Cs2Mg2S3 (space group C2/m) / hybrid DFT (HSE06) / calculated least direct gap 3.94 eV
K$_4$Ba$_8$SbAs$_3$O$_4$ (space group Pmm2) / r²SCAN+rVV10 / formation energy -1.7 eV per atom
RbCaAu$_2$As$_2$ (space group P$\bar{6}$m2) / DFT (r2SCAN) / shear modulus 22 GPa / Young's modulus 57 GPa
La11Ni8Sb11 (space group C2) / the study of doping limits (r²SCAN+rVV10, against HSE06's band edges) / p-type doping limit above the valence-band top -0.59 eV / n-type doping limit below the conduction-band bottom -0.80 eV
Na3PoF (space group Pm-3m), interstitial H / the study of a defect in HSE06 (with r²SCAN+rVV10's lattice and size correction) / formation energy of interstitial H⁺ at the valence-band top, from H2 gas, by HSE06 0.94 eV
InAlP2 (space group I-42d) / hybrid DFT (HSE06) / formation energy -0.5 eV per atom
Hf$_4$TlC$_2$Bi$_3$ (space group P$\bar{3}$m1) / DFT (r2SCAN) / formation energy -0.6 eV per atom
Mg$_{10}$AlSi$_8$AsP$_{20}$ (space group I$\bar{4}$) / DFT (r2SCAN) / formation energy -0.5 eV per atom
Cu$_2$Al$_2$Te$_3$Se (space group C2) / hybrid DFT (HSE06) / formation energy -0.6 eV per atom
Li$_4$Ca$_4$Sb$_3$As (space group Pm) / r²SCAN+rVV10 / density 3.74 g/cm³ / energy above competing phases 13 meV/atom / cohesive energy 3.36 eV/atom
In$_8$Ga$_3$AlAs$_{12}$ (space group P1) / hybrid DFT (HSE06) / formation energy -0.4 eV per atom
LN-type ZnSnO$_3$ / DFT (r2SCAN) / density 6.86 g/cm³ / energy above competing phases 32 meV/atom / cohesive energy 4.39 eV/atom
(H$_3$O)$_2$SnCl$_6$·8H$_2$O (space group P2$_1$/c) / r²SCAN+rVV10 / bulk modulus 16 GPa
(As2H4)(H2S)6(As4S4)4 (space group P-1) / r²SCAN+rVV10 / volume 21 Å³ per atom
CoFe$_3$N$_4$(221) surface (space group P$\bar{4}$3m) / DFT (r2SCAN) / surface energy 1.5 J/m²
BaSrCaH2S2 (space group I4mm), (112) surface / DFT (r2SCAN) / surface energy 0.6 J/m²